crystal	case	theory	remark	result
(10-10) face of GaN with all outermost Ga singly NH2-terminated and all outermost N singly H-terminated	reaction N-H* + GaCl3 → N-GaCl2* + HCl (first ligand exchange), 0.99 nm² cell	r2SCAN+rVV10	-	ΔZPE (adsorbed reactants → transition state) 0.00 eV; ZPE(TS) − ZPE(separated reactants) 0.02 eV; zero-point energy correction to the adsorption energy before reaction 0.02 eV; vibrational zero-point energy of the separated products relative to the separated reactants -0.12 eV
hydroxylated α-cristobalite SiO2(101) (4.9 OH/nm², single silanols)	etch step (*NH)SiF2(CH3) + HF(g) + H2O(g) → *NH2 + H2O(g) + SiF3(CH3)(g) (HF breaking the last Si-N back bond, with H2O as the proton's relay), 1.63 nm² cell	r2SCAN+rVV10	-	ZPE correction to Ea (adsorbed state → TS) 0.00 eV; change in zero-point energy from the separated reactants to the transition state 0.19 eV; zero-point contribution to the pre-reaction co-adsorption energy of the two molecules 0.19 eV; vibrational zero-point energy of the separated products relative to that of the separated reactants 0.07 eV
dimerized Si(100)-(2×1), θ(H) = 1 ML, one H on every dimer atom	reaction Si-H* + VOCl3 → Si-VOCl2* + HCl (ligand exchange on a hydrogen-ended surface), 1.18 nm² cell	r2SCAN+rVV10	-	zero-point vibrational energy (ZPVE) correction to the barrier height, measured from the adsorbed state -0.09 eV; ZPE correction to the apparent activation barrier, measured from the separated reactants -0.08 eV; zero-point energy correction to the adsorption energy before reaction 0.01 eV; zero-point vibrational contribution to the energy of reaction, from isolated reactants to isolated products -0.05 eV
HfF4(100)	ligand transfer F* + SiI4 → I* + SiFI3, which hands I to a top Hf atom (originally bonded to 6 F), 1.52 nm² cell	r2SCAN+rVV10	-	ΔZPE of activation from the adsorbed state 0.00 eV; zero-point vibrational energy correction to the TS energy, with separated reactants as the zero of energy 0.01 eV; zero-point correction to the adsorption energy before reaction 0.02 eV
clean TiN(100) surface	etch step CH3Cl(g) → CH3 (on 1 Ti) + Cl (on 1 Ti) (CH3Cl breaking its C-Cl bond), 1.16 nm² cell	r2SCAN+rVV10	its electronic state is in doubt	ΔZPE of activation from the adsorbed state -0.10 eV; zero-point vibrational energy correction to the TS energy, with separated reactants as the zero of energy -0.07 eV; zero-point correction to the adsorption energy before reaction 0.03 eV; difference in zero-point vibrational energy between the product and the separated reactants -0.07 eV
hydroxylated monoclinic ZrO2(-111) slab with 2.3 terminal OH, 2.3 bridging OH and 2.3 H2O per nm² of surface	etch step *Zr + *OH + HF(g) + NH3(g) → *Zr-F + H2O(g) + NH3(g) (HF turning OH into H2O, with NH3 as the proton's relay), 1.33 nm² cell	r2SCAN+rVV10	the saddle covers only a later part of the step	zero-point correction to the activation barrier (from the start of the path) -0.11 eV; change in zero-point energy from the separated reactants to the transition state 0.12 eV
β-Si3N4(0001) with 6.0 NH2 and 6.0 NH per nm²	etch step (*N)2(*NH)TiF + HF(g) → (*N)2TiF2···*NH2 (HF adding across the Ti-N back bond (to *NH); Ti in place of the reacting Si atom), 1.50 nm² cell	r2SCAN+rVV10	-	ZPE correction to Ea (adsorbed state → TS) 0.01 eV; change in zero-point energy from the separated reactants to the transition state 0.06 eV; ZPE correction to the reactant adsorption energy 0.05 eV; zero-point energy difference, product minus isolated reactants 0.15 eV
otherwise hydrogen-covered germanium (001)-(2×1) surface	reaction CH3* + H* → CH4(g) (recombinative desorption) at neighbouring atoms of two dimers in one row (Ge-CH3 and Ge-H), 2.56 nm² cell	r2SCAN+rVV10	-	E_ZPE(TS) − E_ZPE(initial state) -0.11 eV; zero-point vibrational contribution to the energy of reaction to the separated products 0.01 eV
α-phase AlF3(11-20)	ligand transfer F* + SiHCl(CH3)2 → Cl* + SiHF(CH3)2, which hands Cl to a top Al atom (originally bonded to 5 F), 1.39 nm² cell	r2SCAN+rVV10	-	ΔZPE of activation from the adsorbed state -0.01 eV; zero-point vibrational energy correction to the TS energy, with separated reactants as the zero of energy 0.03 eV; zero-point correction to the adsorption energy before reaction 0.04 eV
OH- and H-capped Si0.5Ge0.5(100) (each dimer's Si bearing OH, its Ge bearing H, on alternate sides of the row)	etch step (*Ge)(*GeH)(*Si)Si(OH) + HF(g) + HF(g) → (*Ge)(*GeH)(*Si)SiF + HF(g) + H2O(g) (HF replacing OH, with a second HF as the proton's relay), at a site where one Si atom starts bonded to O at 1.66, Si at 2.37, Ge at 2.39, Ge at 2.46 Å, 1.22 nm² cell	r2SCAN+rVV10	one random arrangement of the alloy	ΔZPE of activation from the adsorbed state -0.04 eV; zero-point vibrational energy correction to the TS energy, with separated reactants as the zero of energy 0.13 eV; zero-point energy correction to the co-adsorption energy of the reactant pair before reaction 0.16 eV; difference in zero-point vibrational energy between the separated products and the separated reactants 0.02 eV
RuAl(110) with 4.0 F per nm² on its terrace	etch step *RuF2 + *F → RuF3(g) (the Ru is an adatom, and takes F from the terrace), 1.00 nm² cell	r2SCAN+rVV10	r2SCAN+rVV10's magnetism here may be an artefact	ZPE(TS) − ZPE(IS) -0.02 eV
m-HfO2(-111), clean surface	ligand transfer O* + Hacnac → O-H* + acnac* (acnac = 4-iminopent-2-en-2-olate), which hands acnac to a top Hf atom (originally bonded to 6 O), 1.31 nm² cell	r2SCAN+rVV10	-	ΔZPE of activation from the adsorbed state -0.13 eV; zero-point vibrational energy correction to the TS energy, with separated reactants as the zero of energy -0.10 eV; zero-point correction to the adsorption energy before reaction 0.04 eV; difference in zero-point vibrational energy between the product and the separated reactants 0.01 eV
uncovered Al(111) surface	reaction MoOCl4 → MoOCl3* + Cl* (dissociative adsorption), 1.10 nm² cell	r2SCAN+rVV10	a structure isn't fully relaxed; the saddle may be that of another motion	zero-point vibrational energy (ZPVE) correction to the barrier height, measured from the adsorbed state 0.00 eV
MoS2 monolayer missing one top S in every 16	etch step SF4(g) → F (on 3 Mo) + SF3 (near the surface, with no covalent bond to it) (SF4 breaking its S-F bond), 1.40 nm² cell	r2SCAN+rVV10	-	ZPE correction to Ea (adsorbed state → TS) -0.03 eV; change in zero-point energy from the separated reactants to the transition state -0.02 eV; ZPE correction to the reactant adsorption energy 0.01 eV
H-covered InN(000-1)	reaction H(g) + H* → H2(g) (abstraction by a radical) at a surface N atom, H on three top atoms in four, 1.30 nm² cell	r2SCAN+rVV10	-	zero-point vibrational energy (ZPVE) correction to the barrier height, measured from the adsorbed state -0.11 eV; ZPE correction to the apparent activation barrier, measured from the separated reactants -0.04 eV; zero-point energy correction to the adsorption energy before reaction 0.06 eV; zero-point vibrational contribution to the energy of reaction, from isolated reactants to isolated products -0.04 eV
fluorinated wurtzite ZnO(10-10) with 11.9 F/nm²	ligand transfer F* + CH3COCl → Cl* + CH3COF, which hands Cl to a top Zn atom (originally bonded to 4 F and 1 O), 1.34 nm² cell	r2SCAN+rVV10	other bonds change too; the surface is metastable, as it has a lower form	ΔZPE of activation from the adsorbed state -0.04 eV; zero-point correction to the adsorption energy before reaction 0.03 eV